When Y substituting for La in La2ScPd4Sb3 (space group C222) (1 in 6) is calculated with rev-vdW-DF2 (remark: doubtful: it includes the strain energy of another functional's geometry), the substitution energy is 0.47 eV.
We ran LDA on Lu_{Ti} in cubic Cr2Ti (space group Fd-3m) (1 in 8) (remark: doubtful: it includes the strain energy of another functional's geometry) and found that its substitution energy is 1.47 eV.
We ran HSE06 on Te substituting for As in In4PAsSb2 (space group Amm2) (1 in 4) (remark: doubtful: it includes the strain energy of another functional's geometry) and found that its substitution energy is 0.36 eV.
We ran r2SCAN+rVV10 on I_{Se} in tetragonal ordered Cd0.25Hg0.75Se (space group I-42m) (1 in 16) (remark: doubtful: it includes the strain energy of another functional's geometry) and found that its substitution energy is 0.05 eV.
We ran optB88-vdW on Na_{Rb} in orthorhombic rubidium triiodide (RbI3) (space group Pnma) (1 in 8) (remark: doubtful: it includes the strain energy of another functional's geometry) and found that its substitution energy is 1.14 eV.
We ran HSE06 on Ta_{Ti} (site 2 of 2) in monoclinic C4GaTi8 (space group C2/m) (1 in 16) (remark: doubtful: it includes the strain energy of another functional's geometry) and found that its substitution energy is 0.16 eV.
We ran r²SCAN on I_{Te} (site 1 of 4) in triclinic Cd10SSe5Te4 (space group P1) (1 in 8) and found that its substitution energy is 0.46 eV.
When Al substituting for Ge in Pt2Ge (space group I4/mmm) (1 in 8) is calculated with LDA (remark: doubtful: it includes the strain energy of another functional's geometry), the substitution energy is -1.19 eV.
When Pb_{As} (site 1 of 3) in tetragonal As4IrNi3Y2 (space group P-4m2) (1 in 16) is calculated with LDA (remark: doubtful: it includes the strain energy of another functional's geometry), the substitution energy is 1.93 eV.
We ran HSE06 on Hf_{Zr} in orthorhombic GeNi2SbZr2 (space group Fdd2) (1 in 8) and found that its substitution energy is 0.26 eV.
When Br substituting for Se (6-fold site) in Sc2Se3 (space group R-3m) (1 in 21) is calculated with r2SCAN+D3(BJ), the substitution energy is 1.04 eV.
We ran r²SCAN on Sb_{Si} (site 2 of 2) in tetragonal GePt4Si3Ti4 (space group I-42m) (1 in 6) and found that its substitution energy is 1.33 eV.
We ran r2SCAN+SOC on Sr_{Ba} in monoclinic Ag2BaIn2Mg (space group C2/m) (1 in 4) (remark: doubtful: it includes the strain energy of another functional's geometry) and found that its substitution energy is 0.14 eV.
When Re_{Ge} in CuAl2-type iron digermanide (1 in 16) is calculated with r²SCAN, the substitution energy is 1.24 eV.
We ran r2SCAN+rVV10 on Li_{Cu} (site 1 of 4) in hexagonal Cu10Sn3 (space group P63/m) (1 in 20) and found that its substitution energy is -0.73 eV.
When Pb_{Ir} in trigonal IrSc6Te2 (space group P31m) (1 in 6) is calculated with PBEsol, the substitution energy is 1.35 eV.
When N_{O} (site 2 of 3) in orthorhombic BaO3Sn2 (space group Pca21) (1 in 12) is calculated with SevenNet-0 (machine-learned potential), the substitution energy is 3.60 eV.
When Ti_{V} (site 1 of 5) in monoclinic RuV11 (space group C2/m) (1 in 22) is calculated with r²SCAN, the substitution energy is 0.38 eV.
When Si_{Al} in monoclinic AlAu2Zn2 (space group P2/c) (1 in 6) is calculated with AM05 (remark: doubtful: it includes the strain energy of another functional's geometry), the substitution energy is 1.04 eV.
When Zr_{Nb} (site 3 of 3) in triclinic CaNb3O8 (space group P1) (1 in 9) is calculated with PBEsol (remark: doubtful: it relaxed to a cell whose proportions differ from the given one's by over 8%), the substitution energy is -2.73 eV.
When Nb_{Zn} in orthorhombic zinc germanium dinitride (space group Pna21) (1 in 8) is calculated with r²SCAN (remark: doubtful: it includes the strain energy of another functional's geometry), the substitution energy is 2.68 eV.
We ran PBEsol on B_{C} (site 3 of 4) in trigonal C3Hf2Ti (space group P-3m1) (1 in 24) and found that its substitution energy is 1.27 eV.
When Ti substituting for Zr in Tl2ZrS3 (space group P21/m) (1 in 4) is calculated with r2SCAN+rVV10, the substitution energy is 1.13 eV.
We ran PBEsol on Rb_{Sr} in trigonal CaO3Sr2 (space group P-3m1) (1 in 8) and found that its substitution energy is 4.89 eV.
When Sc_{Hf} in cubic Cu4HfIr (space group F-43m) (1 in 4) is calculated with r2SCAN+SOC, the substitution energy is 0.29 eV.
When Se_{P} (site 3 of 3) in monoclinic Al7N4P3 (space group Cm) (1 in 6) is calculated with LDA (remark: doubtful: it includes the strain energy of another functional's geometry), the substitution energy is 0.38 eV.
We ran SevenNet-0 (machine-learned potential) on Al_{Zn} in orthorhombic Cd3SSe3Zn (space group Amm2) (1 in 4) and found that its substitution energy is -0.61 eV.
We ran MACE-MPA-0 (machine-learned potential) on Sc_{Hf} (site 1 of 2) in monoclinic Hf2NbSi8Ti (space group Pm) (1 in 4) and found that its substitution energy is 0.05 eV.
We ran r²SCAN on Fe_{Rh} in cubic Hf2RhRu (space group Fm-3m) (1 in 8) (remark: doubtful) and found that its substitution energy is 1.19 eV.
When Au substituting for Pt in BaSrPt (space group F-43m) (1 in 8) is calculated with WC (remark: doubtful: it includes the strain energy of another functional's geometry), the substitution energy is 0.33 eV.
When Pb_{Cu} (site 2 of 3) in orthorhombic AlCu2GaO4 (space group Imm2) (1 in 8) is calculated with vdW-DF3-opt1 (remark: doubtful: it includes the strain energy of another functional's geometry), the substitution energy is 1.23 eV.
When Mo substituting for Zr in HfZrN2 (space group P-6m2) (1 in 9) is calculated with PBEsol, the substitution energy is 3.02 eV.